1. ligand-exchange pathway from SiHCl2CH2CH3 + Zn(C2H5)2 to SiCl2(CH2CH3)2 + ZnH(C2H5) in the gas phase: CCSD(T)//ωB97X-D3(BJ) (remark: not checked against measurements) reaction enthalpy ΔHr (298 K) -32.3 kJ/mol
2. oxidative addition CoCl2(g) + SiH2Cl2(g) → CoH(SiHCl2)Cl2(g): PBE0-D3(BJ)//ωB97X-D3(BJ) (remark: the same calculation in ωB97M-V missed its lab check on transition metals' reaction enthalpies; a species has a lower, rearranged form) reaction enthalpy ΔHr (298 K) 206.5 kJ/mol
3. ligand-exchange pathway from Hf(CH3)2I2 + Al(CH3)3 to Hf(CH3)3I + Al(CH3)2I in the gas phase: PBE0-D3(BJ)//ωB97X-D3(BJ) (remark: not checked against measurements) reaction enthalpy ΔHr (298 K) 29.4 kJ/mol
4. gas-phase protolysis MoH2(EtCp)2 + HCl → MoH2(EtCp)Cl + EtCpH, EtCpH: 1-ethylcyclopentadiene: r²SCAN-D4//ωB97X-D3(BJ) (remark: the same calculation in ωB97M-V missed its lab check on transition metals' reaction enthalpies) reaction enthalpy ΔHr (298 K) 113.1 kJ/mol